Calculated properties

* diamond cubic Si (No. 227), Sb-N pair (Sb(Si)–N(i)), charge +1, spin 1/2, about Cs symmetry, nucleus: Si with 4 Si at 2.33 to 2.36 Å, 3.72 Å from the atom with the most spin, mean of 2 alike: PBEsol on HSE06 geometries (remark: sensitive to the k-mesh) spin-up minus spin-down electron count in the atom's Voronoi cell 0.029 electrons
* β-N4Si3, Si self-interstitial (Si(i)), charge -1, spin 1/2, about Cs symmetry, nucleus: Si with 4 N at 1.72 to 1.80 Å, 2.84 Å from the atom with the most spin, mean of 2 alike: PBEsol on HSE06 geometries spin-up minus spin-down electron count in the atom's Voronoi cell 0.020 electrons
* 4H-CSi (No. 186), Ge-H pair (Ge(Si)–H(i)), 4H polytype, charge 0, spin 1/2, on the quasi-cubic site of Si, about Cs symmetry, nucleus: Si with 4 C at 1.87 to 1.89 Å, 3.97 Å from the atom with the most spin, mean of 2 alike: r2SCAN on HSE06 geometries (remark: this charge is never the stable one) spin-up minus spin-down electron count in the atom's Voronoi cell 0.017 electrons
* ferroelectric orthorhombic HfO2, H-O pair (H(i)–O(i)), charge 0, spin 1/2, about C1 symmetry, nucleus: Hf with 8 O at 2.09 to 2.58 Å, 2.12 Å from the atom with the most spin: PBEsol on HSE06 geometries (remark: this charge is never the stable one; the electron may be partly the host's own) spin-up minus spin-down electron count in the atom's Voronoi cell 0.001 electrons
* Si2N2O (Cmc21), O on N's site next to interstitial H, charge +1, spin 1/2, about C1 symmetry, nucleus: Si with 1 O at 1.62 Å and 3 N at 1.72 to 1.73 Å, 2.85 Å from the atom with the most spin: DD-PBE0 on HSE06 geometries (remark: this charge is never the stable one) spin-up minus spin-down electron count in the atom's Voronoi cell -0.001 electrons
* zinc-blende SiGe (F-43m), vacancy of Si next to interstitial H, an ordered alloy, charge 0, spin 1/2, about Cs symmetry, nucleus: Ge with 3 Si at 2.40 to 2.50 Å and 1 H at 2.75 Å, 3.71 Å from the atom with the most spin, mean of 2 alike: PBEsol on HSE06 geometries spin-up minus spin-down electron count in the atom's Voronoi cell 0.034 electrons
* alpha-quartz O2Si (No. 154), Sn-O pair (Sn(Si)–O(i)), charge +1, spin 1/2, about C1 symmetry, nucleus: Sn with 5 O at 1.88 to 2.24 Å, part of the defect, 2.2 Å from the atom with the most spin: DD-PBE0 on HSE06 geometries spin-up minus spin-down electron count in the atom's Voronoi cell -0.003 electrons
* m-O2Zr, H at an interstitial site (H(i)), charge 0, spin 1/2, about C1 symmetry, nucleus: Zr with 7 O at 2.05 to 2.29 Å, 3.32 Å from the atom with the most spin: r2SCAN on HSE06 geometries (remark: this charge is never the stable one) spin-up minus spin-down electron count in the atom's Voronoi cell 0.053 electrons